According to rev-vdW-DF2, an isolated sheet of HfSnSe4 [P2/m, No. 10] (thickness of 2 layers) has a work function Φ of 6.0 eV.